First-principles data

With r²SCAN+rVV10, we obtain for NaAuGeTe3 (P21/m) a mean atoms-in-molecules (AIM) charge on Na of 0.85 e, a mean atoms-in-molecules (AIM) charge on Au of -0.27 e, a mean atoms-in-molecules (AIM) charge on Ge of 0.33 e and a mean atoms-in-molecules (AIM) charge on Te of -0.31 e.

Calculations on EuAgAs (P63/mmc) with HSE06 yield a calculated bandgap Eg for a single spin orientation of 0.70 eV.